Relaxed structures from a DFT study of these cases:
- bis(ethylbenzene)molybdenum adsorbed on amorphous Al2O3 with 7.2 F per nm²
- the reaction Mo(PhEt)2 → Mo(PhEt)* + PhEt (Mo(PhEt)2 = bis(ethylbenzene)molybdenum) on amorphous Al2O3 with 7.2 F per nm²

They can include metastable forms and reference structures, such as a clean host or a free molecule. Learned potentials proposed many of the starting structures, and made any amorphous part.

A slab (Al72C16F16H32MoO106), relaxed in r2SCAN+rVV10 with the first 104 atoms held:
243
Lattice="14.9465 0 0 -0.4733 14.8365 0 0 0 35" pbc="T T F"
H 10.179 3.767 6
H 2.469 11.185 6
H 1.038 0.044 6.198
H 8.275 7.462 6.198
H 3.041 3.541 6.731
H 10.277 10.959 6.731
O 0.355 0.411 6.761
O 10.582 3.503 6.828
O 7.592 7.829 6.761
O 2.872 10.921 6.828
H 12.92 3.476 7.071
H 5.21 10.894 7.071
O 3.419 3.941 7.52
O 10.655 11.36 7.52
H 5.532 0.909 7.611
H 12.769 8.327 7.611
O 12.959 4.206 7.703
H 6.51 6.627 7.696
O 5.249 11.624 7.703
H 13.746 14.045 7.696
O 0.908 3.279 7.923
O 9.609 5.759 7.856
O 8.144 10.697 7.923
O 1.899 13.177 7.856
O 2.869 1.349 8.008
O 5.553 1.782 8.013
O 10.106 8.767 8.008
O 12.79 9.2 8.013
O 9.796 0.95 8.106
Al 0.861 1.464 8.097
Al 9.611 2.621 8.104
O 7.967 3.343 8.13
Al 11.228 4.802 8.081
O 2.086 8.368 8.106
Al 8.097 8.882 8.097
Al 1.901 10.039 8.104
O 0.257 10.761 8.13
Al 3.518 12.22 8.081
O 6.422 5.827 8.281
O 13.659 13.245 8.281
Al 8.092 5.105 8.485
Al 0.382 12.523 8.485
Al 4.02 2.601 8.626
O 11.853 6.381 8.639
Al 11.257 10.019 8.626
O 4.143 13.8 8.639
O 14.058 1.818 8.656
O 6.348 9.236 8.656
Al 2.06 4.405 8.78
Al 10.14 7.227 8.85
Al 9.296 11.824 8.78
Al 2.43 14.646 8.85
Al 14.329 3.702 8.858
Al 6.62 11.12 8.858
O 3.364 5.818 9.201
O 10.6 13.236 9.201
Al 6.812 2.434 9.336
O 10.482 3.667 9.326
Al 14.048 9.853 9.336
O 2.772 11.086 9.326
Al 10.332 0.011 9.432
O 1.192 0.202 9.424
Al 2.622 7.429 9.432
O 8.428 7.62 9.424
O 5.396 3.583 9.509
O 0.506 5.039 9.528
Al 5.085 5.312 9.5
O 12.633 11.001 9.509
O 7.743 12.458 9.528
Al 12.322 12.73 9.5
O 2.82 3.28 9.972
O 10.057 10.698 9.972
Al 12.64 7.015 10.114
Al 4.93 14.433 10.114
O 6.635 0.832 10.174
Al 13.199 1.684 10.16
O 8.344 5.219 10.245
O 13.872 8.251 10.174
Al 5.489 9.102 10.16
O 0.634 12.638 10.245
O 11.574 0.961 10.329
O 3.864 8.38 10.329
O 13.266 3.426 10.36
O 5.556 10.844 10.36
O 3.74 0.205 10.503
O 10.977 7.623 10.503
O 8.234 2.634 10.619
O 0.524 10.052 10.619
Al 7.493 6.852 10.739
O 1.411 7.275 10.674
Al -0.216 14.27 10.739
O 8.648 14.694 10.674
Al 9.451 3.925 10.782
Al 1.741 11.344 10.782
O 5.783 6.028 10.955
O 13.02 13.446 10.955
O 13.334 5.786 11.122
O 5.624 13.205 11.122
Al 0.322 5.853 11.183
Al 7.559 13.271 11.183
O 14.385 0.993 11.252
O 6.675 8.411 11.252
Al 7.978 1.094 11.604
Al 0.268 8.512 11.604
Al 2.641 3.567 11.683
Al 12.522 4.33 11.688
Al 9.874 10.993 11.683
Al 4.815 11.751 11.706
O 10.739 4.417 11.886
O 3.025 11.837 11.885
Al 2.883 0.307 12.047
Al 11.03 0.942 12.044
Al 10.114 7.736 12.043
Al 3.321 8.357 12.042
O 1.097 4.445 12.21
O 8.533 6.928 12.227
O 8.335 11.868 12.208
O 0.822 14.348 12.226
O 9.535 1.727 12.526
O 2.745 2.002 12.473
O 1.821 9.127 12.53
O 9.98 9.428 12.473
O 7.22 14.538 12.649
O 12.345 2.011 12.663
O 3.968 4.271 12.661
Al 5.171 5.692 12.685
O -0.033 7.12 12.65
O 4.633 9.418 12.653
O 11.205 11.697 12.663
Al 12.419 13.111 12.687
Al 13.983 1.247 12.906
Al 6.263 8.66 12.903
O 3.694 6.895 12.979
O 10.942 14.322 12.987
O 11.177 6.815 13.108
O 3.466 14.23 13.117
O 5.385 1.936 13.312
O 6.652 4.777 13.322
O 12.608 9.358 13.315
O 13.897 12.191 13.332
O 12.68 4.551 13.506
O 4.976 11.953 13.509
O 6.181 7.082 13.588
O 13.429 14.503 13.589
Al 10.841 5.011 13.694
Al 7.775 6.262 13.748
Al 3.184 12.434 13.72
Al 0.083 13.675 13.75
Al 3.728 2.814 13.941
F 9.081 5.015 13.925
O 6.691 9.975 13.943
Al 10.951 10.247 13.943
F 1.396 12.44 13.938
O 14.386 2.577 13.953
Al 0.69 3.861 13.958
Al 7.9 11.283 13.954
Al 6.382 3.207 14.051
Al 13.617 10.619 14.056
Al 4.876 0.445 14.209
Al 12.094 7.882 14.214
Al 9.396 2.157 14.268
Al 1.694 9.577 14.268
Al 4.794 10.282 14.338
Al 12.499 2.834 14.371
Al 0.211 7.039 14.388
Al 7.437 14.41 14.39
O 10.748 3.237 14.477
O 3.032 10.653 14.479
O 7.777 2.448 14.615
O 0.05 9.795 14.577
O 2.082 3.132 14.683
Al 3.441 7.186 14.724
O 9.303 10.557 14.684
Al 10.663 14.602 14.726
O 9.489 0.393 14.839
O 0.046 5.284 14.78
O 7.278 12.683 14.805
O 1.786 7.807 14.863
O 8.665 7.21 15.039
O 13.486 7.168 15.026
O 0.959 14.624 15.042
O 5.789 14.603 15.015
O 3.683 1.36 15.088
F 4.999 3.641 15.063
Al 13.15 5.398 15.115
F 4.434 8.586 15.149
O 10.905 8.789 15.09
F 12.231 11.068 15.061
F 12.142 1.171 15.172
O 11.322 5.753 15.369
O 3.612 13.166 15.412
Al 5.475 12.862 15.478
Al 1.993 1.473 15.664
F 3.817 5.894 15.651
Al 9.216 8.901 15.661
F 11.03 13.332 15.69
F 13.022 3.779 15.862
F 5.296 11.093 15.855
Al 9.793 6.274 16.13
Al 2.069 13.679 16.138
F 0.83 2.015 16.725
F 9.017 4.986 16.819
F 8.087 9.452 16.763
F 1.292 12.405 16.853
F 2.717 0.223 17.148
H 6.65 2.388 17.057
F 9.963 7.644 17.141
H 7.202 11.447 17.593
C 7.032 12.509 17.728
C 5.674 13.042 17.722
H 9.128 13.067 17.657
C 8.11 13.43 17.733
C 7.852 14.823 17.846
H 9.172 0.66 17.922
H 4.854 12.349 17.903
C 7.014 0.521 17.979
C 5.446 14.453 17.982
H 4.431 14.827 18.032
C 6.755 1.999 18.078
H 8.768 2.812 18.271
H 5.781 2.14 18.557
C 7.82 2.805 18.808
H 7.512 3.846 18.897
Mo 6.817 13.721 19.55
H 7.989 2.399 19.808
H 7.064 11.008 20.934
H 10.114 14.665 20.98
C 6.976 12.071 21.124
H 9.114 12.406 21.084
H 9.609 1.266 21.23
H 4.8 12.06 21.193
C 5.696 12.665 21.247
C 8.141 12.867 21.222
C 8.071 14.27 21.415
C 5.61 14.055 21.484
C 7.255 0.01 21.555
C 9.789 0.251 21.595
H 4.639 14.528 21.56
H 7.17 1.08 21.704
C 10.231 0.296 23.06
H 11.139 0.889 23.174
H 9.958 14.128 23.436
H 9.454 0.738 23.687

A slab (Al72C16F16H32MoO106), relaxed in r2SCAN+rVV10 with the first 104 atoms held:
243
Lattice="14.9465 0 0 -0.4733 14.8365 0 0 0 35" pbc="T T F"
H 10.179 3.767 6
H 2.469 11.185 6
H 1.038 0.044 6.198
H 8.275 7.462 6.198
H 3.041 3.541 6.731
H 10.277 10.959 6.731
O 0.355 0.411 6.761
O 10.582 3.503 6.828
O 7.592 7.829 6.761
O 2.872 10.921 6.828
H 12.92 3.476 7.071
H 5.21 10.894 7.071
O 3.419 3.941 7.52
O 10.655 11.36 7.52
H 5.532 0.909 7.611
H 12.769 8.327 7.611
O 12.959 4.206 7.703
H 6.51 6.627 7.696
O 5.249 11.624 7.703
H 13.746 14.045 7.696
O 0.908 3.279 7.923
O 9.609 5.759 7.856
O 8.144 10.697 7.923
O 1.899 13.177 7.856
O 2.869 1.349 8.008
O 5.553 1.782 8.013
O 10.106 8.767 8.008
O 12.79 9.2 8.013
O 9.796 0.95 8.106
Al 0.861 1.464 8.097
Al 9.611 2.621 8.104
O 7.967 3.343 8.13
Al 11.228 4.802 8.081
O 2.086 8.368 8.106
Al 8.097 8.882 8.097
Al 1.901 10.039 8.104
O 0.257 10.761 8.13
Al 3.518 12.22 8.081
O 6.422 5.827 8.281
O 13.659 13.245 8.281
Al 8.092 5.105 8.485
Al 0.382 12.523 8.485
Al 4.02 2.601 8.626
O 11.853 6.381 8.639
Al 11.257 10.019 8.626
O 4.143 13.8 8.639
O 14.058 1.818 8.656
O 6.348 9.236 8.656
Al 2.06 4.405 8.78
Al 10.14 7.227 8.85
Al 9.296 11.824 8.78
Al 2.43 14.646 8.85
Al 14.329 3.702 8.858
Al 6.62 11.12 8.858
O 3.364 5.818 9.201
O 10.6 13.236 9.201
Al 6.812 2.434 9.336
O 10.482 3.667 9.326
Al 14.048 9.853 9.336
O 2.772 11.086 9.326
Al 10.332 0.011 9.432
O 1.192 0.202 9.424
Al 2.622 7.429 9.432
O 8.428 7.62 9.424
O 5.396 3.583 9.509
O 0.506 5.039 9.528
Al 5.085 5.312 9.5
O 12.633 11.001 9.509
O 7.743 12.458 9.528
Al 12.322 12.73 9.5
O 2.82 3.28 9.972
O 10.057 10.698 9.972
Al 12.64 7.015 10.114
Al 4.93 14.433 10.114
O 6.635 0.832 10.174
Al 13.199 1.684 10.16
O 8.344 5.219 10.245
O 13.872 8.251 10.174
Al 5.489 9.102 10.16
O 0.634 12.638 10.245
O 11.574 0.961 10.329
O 3.864 8.38 10.329
O 13.266 3.426 10.36
O 5.556 10.844 10.36
O 3.74 0.205 10.503
O 10.977 7.623 10.503
O 8.234 2.634 10.619
O 0.524 10.052 10.619
Al 7.493 6.852 10.739
O 1.411 7.275 10.674
Al -0.216 14.27 10.739
O 8.648 14.694 10.674
Al 9.451 3.925 10.782
Al 1.741 11.344 10.782
O 5.783 6.028 10.955
O 13.02 13.446 10.955
O 13.334 5.786 11.122
O 5.624 13.205 11.122
Al 0.322 5.853 11.183
Al 7.559 13.271 11.183
O 14.385 0.993 11.252
O 6.675 8.411 11.252
Al 7.978 1.094 11.604
Al 0.268 8.512 11.604
Al 2.639 3.57 11.683
Al 12.523 4.329 11.689
Al 9.873 10.989 11.68
Al 4.814 11.748 11.691
O 10.74 4.411 11.889
O 3.031 11.831 11.887
Al 2.876 0.315 12.043
Al 11.029 0.954 12.035
Al 10.112 7.732 12.042
Al 3.326 8.36 12.043
O 1.093 4.443 12.213
O 8.531 6.927 12.23
O 8.332 11.863 12.211
O 0.818 14.348 12.23
O 9.533 1.724 12.53
O 2.736 2.006 12.477
O 1.829 9.132 12.529
O 9.969 9.424 12.474
O 12.344 2.015 12.665
O 3.963 4.275 12.667
Al 5.173 5.693 12.689
O -0.028 7.12 12.653
O 4.637 9.433 12.662
O 11.201 11.69 12.66
Al 12.404 13.11 12.681
O 7.206 14.54 12.65
Al 13.979 1.245 12.905
Al 6.274 8.669 12.905
O 3.703 6.905 12.987
O 10.935 14.328 12.955
O 11.174 6.81 13.108
O 3.463 14.229 13.109
O 5.366 1.933 13.321
O 6.645 4.776 13.341
O 12.604 9.345 13.299
O 13.882 12.191 13.326
O 12.68 4.547 13.511
O 4.97 11.97 13.514
O 6.188 7.091 13.591
O 13.417 14.502 13.595
Al 10.841 5.009 13.696
Al 3.132 12.429 13.697
Al 0.066 13.67 13.749
Al 7.778 6.259 13.756
F 9.078 5 13.918
Al 10.951 10.239 13.94
F 1.366 12.413 13.905
O 14.383 2.57 13.959
Al 3.713 2.819 13.951
Al 0.684 3.857 13.961
O 6.678 9.995 13.956
Al 13.616 10.608 14.03
Al 7.925 11.279 13.959
Al 6.37 3.2 14.061
Al 4.854 0.454 14.219
Al 12.096 7.875 14.211
Al 9.395 2.162 14.27
Al 1.694 9.572 14.266
Al 12.498 2.828 14.376
Al 0.21 7.036 14.39
Al 4.789 10.254 14.37
Al 7.439 14.449 14.387
O 10.748 3.232 14.485
O 3.037 10.655 14.478
O 7.757 2.39 14.583
O 0.049 9.788 14.557
O 2.069 3.127 14.696
Al 3.44 7.182 14.731
O 9.312 10.549 14.694
Al 10.654 14.589 14.694
O 9.486 0.394 14.85
O 0.045 5.281 14.784
O 7.282 12.698 14.78
O 1.788 7.808 14.865
O 8.674 7.196 15.046
O 13.486 7.164 15.026
O 0.956 14.602 15.041
O 5.774 14.582 15.03
O 3.665 1.358 15.094
F 4.987 3.635 15.07
Al 13.149 5.393 15.12
O 10.912 8.784 15.089
F 12.245 11.044 15.052
Al 5.44 12.812 15.14
F 12.134 1.141 15.172
F 4.436 8.591 15.171
O 11.324 5.748 15.371
O 3.609 13.169 15.376
F 10.928 13.183 15.483
Al 1.982 1.457 15.674
F 3.823 5.89 15.652
Al 9.228 8.886 15.68
F 13.021 3.771 15.867
F 5.307 11.184 15.866
Al 9.795 6.259 16.143
Al 2.072 13.664 16.146
F 0.79 1.994 16.712
H 12.817 12.891 16.651
F 9.029 4.964 16.822
F 8.079 9.443 16.751
F 1.312 12.349 16.795
F 2.697 0.219 17.14
F 9.973 7.645 17.139
H 13.872 10.104 17.1
H 10.208 0.093 17.209
H 9.298 12.458 17.227
H 14.396 0.221 17.281
H 11.498 10.968 17.416
H 12.724 8.824 17.536
H 6.917 11.898 17.691
C 13.103 13.078 17.679
H 7.136 13.676 17.653
C 13.21 9.737 17.888
C 13.717 14.302 18.031
C 8.902 12.548 18.242
C 7.385 12.751 18.187
C 10.441 0.017 18.265
C 12.167 10.792 18.263
H 11.337 1.994 18.373
H 13.837 9.487 18.746
H 9.116 11.6 18.744
C 12.802 12.095 18.656
C 11.061 1.105 18.928
C 9.604 13.667 18.959
H 11.55 10.425 19.088
H 6.96 12.838 19.189
Mo 11.828 14.065 19.306
C 14.064 14.551 19.381
H 0.051 0.656 19.652
C 13.155 12.359 20.008
C 11.33 1.017 20.315
C 9.869 13.602 20.353
C 13.788 13.575 20.367
H 11.822 1.835 20.827
H 12.922 11.625 20.771
H 9.611 12.702 20.9
C 10.493 14.683 21.028
H 14.033 13.768 21.405
H 10.706 14.606 22.087

A slab (Al72C16F16H32MoO106), relaxed in r2SCAN+rVV10 with the first 104 atoms held:
243
Lattice="14.9465 0 0 -0.4733 14.8365 0 0 0 35" pbc="T T F"
H 10.179 3.767 6
H 2.469 11.185 6
H 1.038 0.044 6.198
H 8.275 7.462 6.198
H 3.041 3.541 6.731
H 10.277 10.959 6.731
O 0.355 0.411 6.761
O 10.582 3.503 6.828
O 7.592 7.829 6.761
O 2.872 10.921 6.828
H 12.92 3.476 7.071
H 5.21 10.894 7.071
O 3.419 3.941 7.52
O 10.655 11.36 7.52
H 5.532 0.909 7.611
H 12.769 8.327 7.611
O 12.959 4.206 7.703
H 6.51 6.627 7.696
O 5.249 11.624 7.703
H 13.746 14.045 7.696
O 0.908 3.279 7.923
O 9.609 5.759 7.856
O 8.144 10.697 7.923
O 1.899 13.177 7.856
O 2.869 1.349 8.008
O 5.553 1.782 8.013
O 10.106 8.767 8.008
O 12.79 9.2 8.013
O 9.796 0.95 8.106
Al 0.861 1.464 8.097
Al 9.611 2.621 8.104
O 7.967 3.343 8.13
Al 11.228 4.802 8.081
O 2.086 8.368 8.106
Al 8.097 8.882 8.097
Al 1.901 10.039 8.104
O 0.257 10.761 8.13
Al 3.518 12.22 8.081
O 6.422 5.827 8.281
O 13.659 13.245 8.281
Al 8.092 5.105 8.485
Al 0.382 12.523 8.485
Al 4.02 2.601 8.626
O 11.853 6.381 8.639
Al 11.257 10.019 8.626
O 4.143 13.8 8.639
O 14.058 1.818 8.656
O 6.348 9.236 8.656
Al 2.06 4.405 8.78
Al 10.14 7.227 8.85
Al 9.296 11.824 8.78
Al 2.43 14.646 8.85
Al 14.329 3.702 8.858
Al 6.62 11.12 8.858
O 3.364 5.818 9.201
O 10.6 13.236 9.201
Al 6.812 2.434 9.336
O 10.482 3.667 9.326
Al 14.048 9.853 9.336
O 2.772 11.086 9.326
Al 10.332 0.011 9.432
O 1.192 0.202 9.424
Al 2.622 7.429 9.432
O 8.428 7.62 9.424
O 5.396 3.583 9.509
O 0.506 5.039 9.528
Al 5.085 5.312 9.5
O 12.633 11.001 9.509
O 7.743 12.458 9.528
Al 12.322 12.73 9.5
O 2.82 3.28 9.972
O 10.057 10.698 9.972
Al 12.64 7.015 10.114
Al 4.93 14.433 10.114
O 6.635 0.832 10.174
Al 13.199 1.684 10.16
O 8.344 5.219 10.245
O 13.872 8.251 10.174
Al 5.489 9.102 10.16
O 0.634 12.638 10.245
O 11.574 0.961 10.329
O 3.864 8.38 10.329
O 13.266 3.426 10.36
O 5.556 10.844 10.36
O 3.74 0.205 10.503
O 10.977 7.623 10.503
O 8.234 2.634 10.619
O 0.524 10.052 10.619
Al 7.493 6.852 10.739
O 1.411 7.275 10.674
Al -0.216 14.27 10.739
O 8.648 14.694 10.674
Al 9.451 3.925 10.782
Al 1.741 11.344 10.782
O 5.783 6.028 10.955
O 13.02 13.446 10.955
O 13.334 5.786 11.122
O 5.624 13.205 11.122
Al 0.322 5.853 11.183
Al 7.559 13.271 11.183
O 14.385 0.993 11.252
O 6.675 8.411 11.252
Al 7.978 1.094 11.604
Al 0.268 8.512 11.604
Al 2.641 3.567 11.683
Al 12.522 4.33 11.688
Al 9.874 10.993 11.683
Al 4.815 11.752 11.705
O 10.739 4.416 11.886
O 3.025 11.837 11.885
Al 2.882 0.307 12.047
Al 11.031 0.94 12.045
Al 10.114 7.736 12.043
Al 3.32 8.358 12.042
O 1.096 4.444 12.21
O 8.533 6.929 12.226
O 8.335 11.867 12.209
O 0.821 14.349 12.227
O 9.536 1.725 12.525
O 2.743 2.002 12.472
O 1.82 9.126 12.531
O 9.98 9.428 12.474
O 7.22 14.537 12.648
O 12.346 2.01 12.664
O 3.968 4.271 12.66
Al 5.171 5.693 12.685
O -0.034 7.12 12.65
O 4.632 9.418 12.652
O 11.205 11.697 12.664
Al 12.419 13.111 12.689
Al 13.984 1.247 12.906
Al 6.263 8.661 12.903
O 3.693 6.895 12.978
O 10.942 14.321 12.99
O 11.177 6.815 13.108
O 3.466 14.23 13.115
O 5.385 1.936 13.306
O 6.651 4.778 13.32
O 12.608 9.358 13.316
O 13.897 12.192 13.334
O 12.68 4.55 13.506
O 4.977 11.952 13.508
O 6.181 7.082 13.588
O 13.431 14.503 13.591
Al 10.841 5.01 13.694
Al 7.775 6.261 13.747
Al 3.184 12.434 13.72
Al 0.084 13.676 13.753
Al 3.728 2.814 13.94
F 9.081 5.014 13.922
O 6.69 9.975 13.944
Al 10.951 10.246 13.944
F 1.396 12.441 13.939
O 14.387 2.577 13.954
Al 6.381 3.207 14.046
Al 0.69 3.86 13.959
Al 7.9 11.283 13.956
Al 13.616 10.62 14.057
Al 4.878 0.446 14.205
Al 12.095 7.882 14.214
Al 9.397 2.157 14.265
Al 1.692 9.577 14.268
Al 4.792 10.281 14.336
Al 12.499 2.833 14.371
Al 0.211 7.037 14.388
Al 7.438 14.41 14.388
O 10.748 3.237 14.476
O 3.031 10.653 14.478
O 7.777 2.448 14.606
O 0.049 9.796 14.579
O 2.082 3.132 14.684
Al 3.439 7.185 14.723
O 9.302 10.555 14.685
Al 10.661 14.602 14.729
O 9.487 0.394 14.841
O 0.046 5.283 14.78
O 7.28 12.683 14.808
O 1.784 7.807 14.862
O 8.666 7.209 15.036
O 13.485 7.166 15.026
O 0.962 14.624 15.047
O 5.79 14.604 15.013
O 3.685 1.36 15.085
F 5.001 3.639 15.061
Al 13.149 5.396 15.115
F 4.432 8.586 15.149
O 10.906 8.788 15.091
F 12.23 11.068 15.062
F 12.14 1.17 15.174
O 11.321 5.75 15.369
O 3.615 13.167 15.411
Al 5.477 12.861 15.476
F 3.816 5.892 15.649
Al 1.998 1.472 15.666
Al 9.217 8.898 15.658
F 11.025 13.332 15.694
F 13.022 3.777 15.863
F 5.287 11.092 15.853
Al 9.791 6.27 16.128
Al 2.075 13.68 16.142
F 0.841 2.013 16.734
F 9.006 4.981 16.809
F 8.09 9.442 16.766
F 1.301 12.407 16.861
F 2.737 0.223 17.148
H 7.086 2.323 17.057
F 9.966 7.636 17.142
H 7.053 11.301 17.629
H 9.133 12.706 17.72
C 5.695 13.047 17.71
C 6.988 12.374 17.753
C 8.157 13.174 17.774
H 4.804 12.444 17.887
C 8.046 14.587 17.871
H 5.111 0.119 17.98
H 9.431 0.329 17.965
C 7.269 0.424 17.974
C 5.611 14.478 17.961
C 7.173 1.922 18.074
H 9.262 2.533 18.201
H 6.234 2.166 18.58
C 8.338 2.606 18.776
H 8.136 3.669 18.895
Mo 6.861 13.62 19.561
H 8.51 2.162 19.76
H 6.709 10.915 20.974
H 10.223 14.128 21.035
C 6.762 11.982 21.151
H 8.925 12.024 21.162
H 4.603 12.269 21.17
C 5.572 12.746 21.241
H 9.917 0.849 21.255
C 8.022 12.614 21.273
C 8.141 14.016 21.445
C 5.674 14.137 21.469
H 4.774 14.738 21.523
C 9.482 14.662 21.635
C 6.939 14.765 21.552
H 7.47 1.003 21.687
C 9.909 14.668 23.104
H 11.356 0.309 23.223
H 9.978 13.651 23.493
H 9.66 0.374 23.717

A slab (Al72C16F16H32MoO106), relaxed in r2SCAN+rVV10 with the first 104 atoms held:
243
Lattice="14.9465 0 0 -0.4733 14.8365 0 0 0 35" pbc="T T F"
H 10.179 3.767 6
H 2.469 11.185 6
H 1.038 0.044 6.198
H 8.275 7.462 6.198
H 3.041 3.541 6.731
H 10.277 10.959 6.731
O 0.355 0.411 6.761
O 10.582 3.503 6.828
O 7.592 7.829 6.761
O 2.872 10.921 6.828
H 12.92 3.476 7.071
H 5.21 10.894 7.071
O 3.419 3.941 7.52
O 10.655 11.36 7.52
H 5.532 0.909 7.611
H 12.769 8.327 7.611
O 12.959 4.206 7.703
H 6.51 6.627 7.696
O 5.249 11.624 7.703
H 13.746 14.045 7.696
O 0.908 3.279 7.923
O 9.609 5.759 7.856
O 8.144 10.697 7.923
O 1.899 13.177 7.856
O 2.869 1.349 8.008
O 5.553 1.782 8.013
O 10.106 8.767 8.008
O 12.79 9.2 8.013
O 9.796 0.95 8.106
Al 0.861 1.464 8.097
Al 9.611 2.621 8.104
O 7.967 3.343 8.13
Al 11.228 4.802 8.081
O 2.086 8.368 8.106
Al 8.097 8.882 8.097
Al 1.901 10.039 8.104
O 0.257 10.761 8.13
Al 3.518 12.22 8.081
O 6.422 5.827 8.281
O 13.659 13.245 8.281
Al 8.092 5.105 8.485
Al 0.382 12.523 8.485
Al 4.02 2.601 8.626
O 11.853 6.381 8.639
Al 11.257 10.019 8.626
O 4.143 13.8 8.639
O 14.058 1.818 8.656
O 6.348 9.236 8.656
Al 2.06 4.405 8.78
Al 10.14 7.227 8.85
Al 9.296 11.824 8.78
Al 2.43 14.646 8.85
Al 14.329 3.702 8.858
Al 6.62 11.12 8.858
O 3.364 5.818 9.201
O 10.6 13.236 9.201
Al 6.812 2.434 9.336
O 10.482 3.667 9.326
Al 14.048 9.853 9.336
O 2.772 11.086 9.326
Al 10.332 0.011 9.432
O 1.192 0.202 9.424
Al 2.622 7.429 9.432
O 8.428 7.62 9.424
O 5.396 3.583 9.509
O 0.506 5.039 9.528
Al 5.085 5.312 9.5
O 12.633 11.001 9.509
O 7.743 12.458 9.528
Al 12.322 12.73 9.5
O 2.82 3.28 9.972
O 10.057 10.698 9.972
Al 12.64 7.015 10.114
Al 4.93 14.433 10.114
O 6.635 0.832 10.174
Al 13.199 1.684 10.16
O 8.344 5.219 10.245
O 13.872 8.251 10.174
Al 5.489 9.102 10.16
O 0.634 12.638 10.245
O 11.574 0.961 10.329
O 3.864 8.38 10.329
O 13.266 3.426 10.36
O 5.556 10.844 10.36
O 3.74 0.205 10.503
O 10.977 7.623 10.503
O 8.234 2.634 10.619
O 0.524 10.052 10.619
Al 7.493 6.852 10.739
O 1.411 7.275 10.674
Al -0.216 14.27 10.739
O 8.648 14.694 10.674
Al 9.451 3.925 10.782
Al 1.741 11.344 10.782
O 5.783 6.028 10.955
O 13.02 13.446 10.955
O 13.334 5.786 11.122
O 5.624 13.205 11.122
Al 0.322 5.853 11.183
Al 7.559 13.271 11.183
O 14.385 0.993 11.252
O 6.675 8.411 11.252
Al 7.978 1.094 11.604
Al 0.268 8.512 11.604
Al 2.636 3.573 11.682
Al 12.528 4.329 11.699
Al 9.876 10.99 11.682
Al 4.813 11.748 11.688
O 10.743 4.41 11.887
O 3.029 11.831 11.888
Al 2.876 0.317 12.042
Al 11.034 0.945 12.042
Al 10.109 7.733 12.039
Al 3.322 8.361 12.043
O 1.095 4.45 12.215
O 8.53 6.926 12.224
O 8.332 11.864 12.213
O 0.822 14.346 12.225
O 9.536 1.713 12.531
O 2.735 2.009 12.475
O 1.825 9.136 12.531
O 9.97 9.426 12.476
O 12.346 2.017 12.659
O 3.963 4.277 12.664
Al 5.171 5.694 12.688
O -0.026 7.119 12.651
O 4.633 9.433 12.664
O 11.2 11.694 12.668
Al 12.408 13.115 12.686
O 7.208 14.539 12.653
Al 13.983 1.253 12.903
Al 6.27 8.668 12.904
O 3.698 6.906 12.987
O 10.937 14.324 12.983
O 11.17 6.81 13.102
O 3.466 14.23 13.105
O 5.369 1.935 13.309
O 6.646 4.771 13.333
O 12.604 9.357 13.31
O 13.882 12.198 13.335
O 12.682 4.558 13.525
O 4.97 11.969 13.509
O 6.186 7.087 13.585
O 13.422 14.51 13.588
Al 10.848 5.011 13.697
Al 7.776 6.251 13.742
Al 3.13 12.429 13.692
Al 0.068 13.682 13.748
O 14.39 2.579 13.945
Al 3.716 2.825 13.945
F 9.079 4.994 13.908
Al 10.951 10.237 13.945
F 1.368 12.424 13.916
Al 0.682 3.867 13.964
O 6.676 9.997 13.951
Al 13.612 10.622 14.047
Al 7.924 11.28 13.961
Al 6.377 3.195 14.053
Al 4.857 0.461 14.211
Al 12.092 7.873 14.199
Al 9.403 2.155 14.269
Al 1.69 9.573 14.271
Al 12.501 2.841 14.365
Al 0.205 7.021 14.387
Al 4.789 10.253 14.375
Al 7.448 14.459 14.39
O 10.745 3.235 14.478
O 3.035 10.658 14.482
O 7.758 2.369 14.57
O 0.054 9.822 14.581
O 2.076 3.143 14.691
Al 3.432 7.182 14.732
O 9.313 10.553 14.699
Al 10.682 14.604 14.727
O 0.044 5.279 14.804
O 7.285 12.704 14.784
O 9.502 0.388 14.867
O 1.779 7.808 14.86
O 8.667 7.186 15.024
O 13.48 7.17 15.007
O 0.962 14.628 15.025
O 5.776 14.587 15.025
O 3.665 1.363 15.086
F 4.997 3.632 15.065
O 10.904 8.774 15.087
F 12.234 11.05 15.07
Al 5.441 12.817 15.116
F 12.149 1.173 15.165
Al 13.144 5.399 15.203
F 4.431 8.591 15.172
O 11.307 5.75 15.376
O 3.615 13.174 15.367
F 3.82 5.885 15.643
F 11.09 13.314 15.647
Al 1.975 1.484 15.665
Al 9.211 8.875 15.665
F 13.015 3.736 15.862
F 5.313 11.199 15.864
Al 9.772 6.254 16.131
Al 2.091 13.711 16.119
F 0.781 2.005 16.701
F 7.993 9.396 16.677
F 9.017 4.961 16.828
H 14.43 8.934 16.825
F 1.304 12.426 16.801
F 2.709 0.246 17.135
F 9.909 7.647 17.129
H 14.042 5.872 17.241
H 11.148 10.495 17.293
H 12.94 12.171 17.406
H 12.372 7.785 17.485
H 1.465 10.267 17.554
H 12.402 5.26 17.717
H 8.847 11.351 17.793
C -0.19 8.889 17.858
H 10.044 12.654 17.92
C 13.253 5.877 18.014
C 0.941 9.64 18.266
C 10.842 10.682 18.328
C 12.837 7.309 18.351
C 9.708 11.712 18.356
C 13.016 11.983 18.472
H 10.496 9.731 18.743
H -0.117 13.143 18.718
C 14.006 8.134 18.799
H 13.723 5.375 18.862
H 12.077 7.283 19.136
C 12.032 11.172 19.101
C 14.077 12.548 19.219
H 9.392 11.905 19.383
Mo 14.121 10.286 19.531
C 1.343 9.624 19.626
H 2.192 10.215 19.947
C 14.421 8.126 20.16
C 12.146 10.927 20.493
C 0.612 8.861 20.571
C 14.177 12.294 20.607
H 13.85 7.559 20.888
H 11.409 10.299 20.981
C 13.212 11.477 21.246
H 0.056 12.707 21.175
H 0.906 8.863 21.613
H 13.293 11.268 22.306
